Computed values

| Crystal | System | Theory | Remark | log10 of the rate constant in s⁻¹ at 300 °C | log10 of the rate constant in s⁻¹ at 400 °C | log10 of the rate constant in s⁻¹ at 500 °C |
|---|---|---|---|---|---|---|
| H-covered Ge(001)-2×1, strained by −3.0% in its plane | reaction H* + H* → H2(g) (recombinative desorption; both atoms leave one Ge atom) with both atoms from the first of two neighbouring top atoms that aren't dimerised (GeH-H and GeH-H), 2.41 nm² cell | transition-state theory on HSE06-D3(BJ)//r²SCAN+rVV10 | r2SCAN+rVV10 missed its lab check on barriers | -0.9 | 1.3 | 2.9 |